Calculated properties

transition-state theory on optB88-vdW//r2SCAN+rVV10 predicts that Mo(CO)6 adsorbed on a full inhibitor layer of CF3COOH (bound by CF3COOH → C2OF3* + O* + ½ H2; 3.9 per nm²), less one molecule per cell, on Mo(110) (clean surface) (1.54 nm² periodic slab, gas held at 10 Pa) (remark: not checked against measurements; with estimated vibrations) has a log10 of the equilibrium fractional coverage by the intact molecule at 250 °C, ignoring reactions of -4.9.

transition-state theory on optB88-vdW//r2SCAN+rVV10 gives benzotriazole adsorbed on amorphous SiO2 surface with an OH density of 4.1 nm⁻² (1.45 nm² periodic slab, gas held at 10 Pa) (remark: not checked against measurements; one patch of a glass that a learned potential made; the slab has a lower form) a log10 of the equilibrium fractional coverage by the intact molecule at 250 °C, ignoring reactions of -0.1.

transition-state theory on r2SCAN+rVV10 gives dicarbonyl(cyclopentadienyl)cobalt adsorbed on a full inhibitor layer of bis(dimethylamino)dimethylsilane (bound by SiMe2(NMe2)2 → SiC6H17N2* + ½ H2; 1.9 per nm²), less one molecule per cell, on bare Ru(0001) (1.57 nm² cell, gas at 10 Pa) (remark: not checked against measurements; with estimated vibrations) a log10 of the equilibrium fractional coverage by the intact molecule at 250 °C, ignoring reactions of 0.0.

transition-state theory on rev-vdW-DF2//r2SCAN+rVV10 gives bis(ethylcyclopentadienyl)ruthenium adsorbed on a full inhibitor layer of acetylacetone (enol) (bound by Hacac → C5H7O2* + ½ H2; 2.7 per nm²), less one molecule per cell, on Cu(111) (clean surface) (1.48 nm² periodic slab, gas held at 10 Pa) (remark: not checked against measurements; the inhibitors move aside, over an unknown barrier; with estimated vibrations) a log10 of the equilibrium fractional coverage by the intact molecule at 250 °C, ignoring reactions of -7.7.

transition-state theory on rev-vdW-DF2//r2SCAN+rVV10 gives MoCl5 adsorbed on a full inhibitor layer of pyrrole (bound by pyrrole + OH* → C4H4N* + H2O; 2.7 per nm²), less one molecule per cell, on amorphous Al2O3 surface with an OH density of 7.2 nm⁻² (1.11 nm² periodic slab, gas held at 10 Pa) (remark: not checked against measurements; one patch of a glass that a learned potential made; the slab has a lower form; with estimated vibrations) a log10 of the equilibrium fractional coverage by the intact molecule at 400 °C, ignoring reactions of -2.6.

transition-state theory on r2SCAN+rVV10 predicts that tetrakis(dimethylamido)hafnium adsorbed on a full inhibitor layer of butylphosphonic acid (bound by BuPO3H2 → PC4H10O3* + ½ H2; 5.4 per nm²), less one molecule per cell, on W(110) (clean surface) (1.48 nm² periodic slab, gas held at 10 Pa) (remark: not checked against measurements; the reference layer relaxed to a lower form; with estimated vibrations) has a log10 of the equilibrium fractional coverage by the intact molecule at 250 °C, ignoring reactions of -9.1.

transition-state theory on optB88-vdW//r2SCAN+rVV10 gives tetrakis(dimethylamido)hafnium adsorbed on TiN(111) terminated by a full O overlayer where the next N plane would sit, with one H per three O (0.93 nm² periodic slab, gas held at 10 Pa) (remark: not checked against measurements; a lower, reacted state exists) a log10 of the equilibrium fractional coverage by the intact molecule at 250 °C, ignoring reactions of -7.6.

transition-state theory on ωB97M-V//r2SCAN+rVV10 gives (cyclopentadienyl)tris(dimethylamido)hafnium adsorbed on a full inhibitor layer of isopropanol (bound by iPrOH + OH* → C3H7O* + H2O; 5.0 per nm²) on amorphous HfO2 surface with an OH density of 6.7 nm⁻² (1.19 nm² periodic slab, gas held at 10 Pa) (remark: not checked against measurements; one patch of a glass that a learned potential made; with estimated vibrations) a log10 of the equilibrium fractional coverage by the intact molecule at 250 °C, ignoring reactions of -7.5.

transition-state theory on optB88-vdW//r2SCAN+rVV10 gives HfCl4 adsorbed on clean TiSi2(001) with the C54 structure (1.57 nm² periodic slab, gas held at 10 Pa) (remark: not checked against measurements; the slab has a lower form) a log10 of the equilibrium fractional coverage by the intact molecule at 250 °C, ignoring reactions of 0.0.

transition-state theory on r2SCAN+rVV10 gives H2 adsorbed on β-Si3N4(0001) with 6.0 OH and 6.0 NH per nm², carrying the product of Mo(CO)6 → Mo(CO)5* + CO (1.50 nm² periodic slab, gas held at 10 Pa) (remark: not checked against measurements; the slab has a lower form) a log10 of the equilibrium fractional coverage by the intact molecule at 250 °C, ignoring reactions of -7.9.

transition-state theory on rev-vdW-DF2//r2SCAN+rVV10 predicts that dicarbonyl(cyclopentadienyl)(ethyl)ruthenium adsorbed on amorphous Ta2O5 surface with an OH density of 4.7 nm⁻² (1.27 nm² periodic slab, gas held at 10 Pa) (remark: not checked against measurements; one patch of a glass that a learned potential made; the slab has a lower form) has a log10 of the equilibrium fractional coverage by the intact molecule at 250 °C, ignoring reactions of -5.7.